With r2SCAN meta-GGA, we obtain for ScTiAl6 in P-6m2 a density of states N(E) averaged over approximately E_F ± 0.2 eV of 0.401 states/eV per atom.